Crystal & Case & Theory & Remark & E$_{bind}$(H) referenced to H interstitial 4.5 Å deep in a-Al$_2$O$_3$, E$_F$ = (E$_V$ + E$_C$)/2 of InAs, positive for binding [eV] & H passivation (binding) energy vs. interstitial H at 4.5 Å depth in amorphous Al$_2$O$_3$, E$_C$ − E$_F$ = 0 in InAs, positive if bound [eV] \\
\hline
H-containing O vacancy near the interface of Al$_2$O$_3$ on an In-terminated InAs(001) surface & 0.4 Å into the amorphous Al2O3 from interface 1, the upper cation-terminated (001) face of InAs against Al2O3 & HSE06 & one site in one model; includes a wider rearrangement of the stack; a lower structure may be missing; not checked against measurements & -1.33 & -1.08 \\